First-principles data

Formula & Case & Theory & Remark & Gibbs energy of the third intermediate relative to the separated reactants (adduct, 25 °C) [kJ/mol] & Gibbs energy of the fourth transition state relative to the separated reactants (Si-O breaks, 25 °C) [kJ/mol] & Gibbs energy of the fourth intermediate relative to the separated reactants (adduct, 25 °C) [kJ/mol] & Gibbs energy of the fifth transition state relative to the separated reactants (Si-N breaks and H transfer, 25 °C) [kJ/mol] & Gibbs energy of the product complex relative to the separated reactants (25 °C) [kJ/mol] \\
\hline
rupture of the Si–N linkage of Si(NH$_2$)(OH)$_2$–NH$_2$ (a molecular model of silicon nitride) by HF and H$_3$O⁺ acting together in water & 3 further explicit waters, etchant at 1 mol/L, its parts already together, associative path & ωB97M-V/C-PCM//B3LYP-D4 & this method missed its lab check & -115.1 & -104.6 & -123.3 & -76.2 & -167.8 \\